First-principles data

With GGA-PBEsol, we obtain for Sn3Si4C5Ge2 [Cm] a density of states within about 0.4 eV of the Fermi level of 0.186 states/eV per atom.

With r²SCAN, we obtain for MnCo6Ni5 [P3m1] a density of states within about 0.4 eV of the Fermi level of 0.801 states/eV per atom, a spin polarisation near the Fermi level of -63.44 % and a largest spin moment on one atom of 3.345 μB.

Calculations on YbC6 [P6_3/mmc] with LAK yield a density of states within about 0.4 eV of the Fermi level of 0.186 states/eV per atom.

With GGA-PBE, we obtain for W2TiVO8 [Pmmm] (-3% biaxial strain in the (001) plane) (remark: doubtful) a density of states within about 0.4 eV of the Fermi level of 0.547 states/eV per atom, an energy relative to the unstrained cell of 42.71 meV/atom and a mean in-plane stress, positive in tension of -22.25 GPa.

Calculations on AuAlTe2 [I4/mcm] (at the lattice parameters of AuGaTe2) with DFT-LDA yield a density of states within about 0.4 eV of the Fermi level of 0.472 states/eV per atom.

With GGA-PBEsol, we obtain for SiN2O7 [P63/m] (remark: doubtful) a density of states within about 0.4 eV of the Fermi level of 0.395 states/eV per atom.

Calculations on TiNb3O8 [Immm] with r²SCAN yield a density of states within about 0.4 eV of the Fermi level of 0.346 states/eV per atom.

With GGA-PBEsol, we obtain for HfZr5N6 [P-6m2] ((10-10) biaxial strain, ε = +2%) a density of states within about 0.4 eV of the Fermi level of 0.293 states/eV per atom, an energy relative to the unstrained cell of 16.05 meV/atom and a mean in-plane stress, positive in tension of 10.77 GPa.